First-principles data

4H-silicon carbide [P6_3mc, No. 186], hydrogen interstitial paired with substitutional oxygen on the carbon site, 4H polytype, charge 0, spin 1/2, on the quasi-cubic site of C, about C1 symmetry, nucleus: O with 2 Si at 1.64 to 1.65 Å, part of the defect, 2.61 Å from the atom with the most spin by r²SCAN on HSE06 geometries (remark: this charge is never the stable one) -> CQ(¹⁷O) -5.76 MHz, ∫(ρ↑ − ρ↓) dV over the atom's Voronoi cell 0.059 electrons
dried amorphous SiO2, with strained, exposed Si and 1.4 free OH per nm², C atom (in C9H24N3Zr; bonded to 2 H, N and C; C-N 1.47 Å, C-C 1.53 Å) of reacted Zr(NEtMe)4 (split into C9H24N3Zr (on O and Si) and C3H8N (on Si)), coverage 0.69 per nm² by PBEsol ΔSCF on r²SCAN+rVV10 geometries (remark: its lab check passed, but had no case like this; one small patch, and a learned potential made the glass; the surface is metastable, as it has a lower form; other products may be lower) -> C 1s XPS binding energy referred to the vacuum level of the surface before adsorption and calibrated to a single measured peak 290.40 eV
polar o-ZrO2 with 6.25% of the cations replaced by Ge, εxx = εyy = 0% referred to the polar phase's (001) plane, this phase's own lowest-energy orientation, one SQS realization, Zr30Ge2O64 by r²SCAN+rVV10 -> Bader charge of Ge (average) 2.52 e, Bader charge of Zr (average) 2.69 e, Bader charge of O (average) -1.34 e
InGaZnO4 (amorphous), O atom (bonded to 2 In, 1 Ga and 1 Zn; 2.60 Å from the defect) at an O vacancy holding two H (charge 0; as two H on metals; the missing O was bonded to 3 In and 1 Zn; nearest metals Zn at 1.9 Å, In at 2.2 Å, In at 2.2 Å, In at 2.3 Å and Zn at 3.0 Å) by HSE06 on r²SCAN geometries (remark: such values missed their lab check; a learned potential made the glass; the sign means little, as η is near 1) -> ¹⁷O QCC (C_Q) -3.13 MHz
free-standing defect-free graphene with one Cu adatom, at 6% biaxial tensile strain by HSE06+rVV10 on r²SCAN+rVV10 geometries (remark: the same calculation in r2SCAN+rVV10 missed its lab check) -> binding energy at the global-minimum site with respect to the free atom, positive if bound 0.49 eV, transition-state energy for penetration relative to the free atom 4.20 eV
organosilicate glass (SiCOH) with two methyl groups to three Si (modelled as Si27C18O45H54), reaction Si-O + CH3OH → Si-OCH3 + H-O of one molecule with one Si-O bond, at one 1.62 Å bond picked as typical, with the attacked Si bonded to 4 O, and the leaving O to 2 Si at an angle of 139° to the bond by rev-vdW-DF2 on r²SCAN+rVV10 geometries (remark: barely checked against measurements; the glass is a bond-switching model; probably about 0.2 eV too low, to judge by coupled cluster on molecules) -> transition-state energy relative to the gas-phase molecule and pristine glass 1.32 eV, ΔE‡ relative to the molecule's lowest minimum beside the bond 1.79 eV
bare Co(0001), full inhibitor layer of butylphosphonic acid (bound by BuPO3H2 → PC4H10O3* + ½ H2), 1.47 nm² cell, 5.4 molecules per nm² by r²SCAN+rVV10 (remark: this method missed its lab check on layers' densities and losses) -> mean energy of reaction per molecule -2.03 eV, reaction energy for returning the most weakly bound molecule to the layer -1.69 eV
C-type yttrium oxide, missing yttrium atom, charge 0, spin 1/2, on the Y site with 6 O at a mean 2.28 Å, about C2 symmetry, nucleus: Y with 6 O at 2.23 to 2.35 Å, 5.02 Å from the atom with the most spin, mean of 2 alike by PBEsol on HSE06 geometries -> ∫(ρ↑ − ρ↓) dV over the atom's Voronoi cell 0.001 electrons